According to r2SCAN, the (11-20) surface of CuCrSe2 (R3m) (outermost layer CuCrSe2, subsurface CuCrSe2) has an outer atoms move out from slab middle (Cu) of -0.67 Å, an outer atoms move out from slab middle (Cr) of -0.34 Å and an outer atoms move out from slab middle (Se) of 0.09 Å.
At the r2SCAN level, the (10-10) surface of CaLa5In3 (P-62m) (outermost layer La2In, subsurface CaLaIn) shows an outer atoms move out from slab middle (In) of -0.13 Å.
According to r²SCAN+rVV10, the (011) surface of In3SbTe2 (Immm) (outermost layer a half layer of In, subsurface Te, In and Sb) has an outer atoms move out from slab middle (In) of -0.05 Å.
According to r2SCAN, the (111) surface of L21 ScPd2In (outermost layer a half layer of In, subsurface Pd) has an outer atoms move out from slab middle (In) of -0.11 Å.
At the r²SCAN+rVV10 level, the (10-14) surface of RbCeSe2 (R-3m) (outermost layer Se, subsurface RbCe) shows an outer atoms move out from slab middle (Se) of -0.03 Å.
At the r2SCAN level, the (001) surface of β-CaP2O6 (outermost layer O, subsurface PO2 and O) shows an outer atoms move out from slab middle (O) of -0.01 Å.
According to r2SCAN, the (001) surface of EuAl2Ge (Pnma) (outermost layer Al, subsurface EuGe) has an outer atoms move out from slab middle (Al) of 0.14 Å.
According to r2SCAN, the (001) surface of KNOF2 (Pnma) (outermost layer O, subsurface N, 2 F, K and O) has an outer atoms move out from slab middle (O) of -0.28 Å.
At the r²SCAN+rVV10 level, the (010) surface of C2H6CdO6 (P21/c) (outermost layer HO, subsurface O) shows an outer atoms move out from slab middle (O) of -0.25 Å and an outer atoms move out from slab middle (H) of 0.27 Å.
At the r²SCAN+U level, the (10-10) surface of Ba3Fe2WO9 (P63mc) (outermost layer BaO (out of Ba2FeWO2), subsurface 2 O, BaFeWO (out of Ba2FeWO2) and 4 O) shows an outer atoms move out from slab middle (O) of -0.13 Å and an outer atoms move out from slab middle (Ba) of -0.22 Å.
According to r2SCAN, the (31-1) surface of Ba2BiSbO6 (C2/m) (ending in O over O and O) has an outer atoms move out from slab middle (O) of -0.44 Å.
At the r2SCAN level, the (01-18) surface of Hf3NbC2N2 (R-3m) (outermost layer Hf3NbC2N2, subsurface Hf3NbC2N2) shows an outer atoms move out from slab middle (Hf) of -0.10 Å, an outer atoms move out from slab middle (N) of 0.00 Å, an outer atoms move out from slab middle (C) of 0.05 Å and an outer atoms move out from slab middle (Nb) of -0.16 Å.
At the r2SCAN level, the (103) surface of Ba2SrIn2O6 (I4/mmm) (outermost layer Ba, subsurface O) shows an outer atoms move out from slab middle (Ba) of -0.12 Å.
According to r2SCAN, the (14-50) surface of CsBrF6 (R-3) (outermost layer 2 F (out of CsBrF6), subsurface CsBrF4 (out of CsBrF6) and CsBrF6) has an outer atoms move out from slab middle (F) of -0.04 Å.
At the r2SCAN level, the (100) surface of Cu2(AsO4)Cl (P21/m) (outermost layer a half layer of Cu, subsurface Cl) shows an outer atoms move out from slab middle (Cu) of -0.96 Å.
According to r2SCAN, the (110) surface of Y3Pd5 (Cmcm) (outermost layer a half layer of Pd, subsurface Y) has an outer atoms move out from slab middle (Pd) of -0.51 Å.
At the r2SCAN level, the (201) surface of Ca2GeB2O7 (P-421m) (outermost layer O, subsurface O, O and B) shows an outer atoms move out from slab middle (O) of -0.39 Å.
At the r²SCAN+rVV10 level, the (100) surface of Cs3SbS4·H2O (P21/c) (outermost layer S, subsurface Cs) shows an outer atoms move out from slab middle (S) of -0.01 Å.
According to r²SCAN+rVV10, the (101) surface of TlCuSe (P4/nmm) (outermost layer Se, subsurface Cu) has an outer atoms move out from slab middle (Se) of -0.05 Å.
At the r2SCAN level, the (112) surface of Ba2MgIn7 (P-4m2) (outermost layer 2 In, subsurface Ba2MgIn3) shows an outer atoms move out from slab middle (In) of -0.16 Å.
According to r2SCAN, the (001) surface of Sr3Al2Sn2 (Immm) (ending in Sr over Sn) has an outer atoms move out from slab middle (Sr) of -0.06 Å.
According to r2SCAN, the (110) surface of CaInAlS4 (Cmcm) (outermost layer InAl, subsurface S) has an outer atoms move out from slab middle (In) of -0.73 Å and an outer atoms move out from slab middle (Al) of -0.61 Å.
According to r2SCAN, the (11-20) surface of delafossite CuInO2 (R-3m) (outermost layer CuInO2, subsurface CuInO2) has an outer atoms move out from slab middle (Cu) of -0.12 Å, an outer atoms move out from slab middle (In) of -0.15 Å and an outer atoms move out from slab middle (O) of -0.02 Å.
According to r²SCAN+rVV10, the (001) surface of Ba2GeP2 (P21/c) (outermost layer Ge, subsurface Ba) has an outer atoms move out from slab middle (Ge) of -0.40 Å.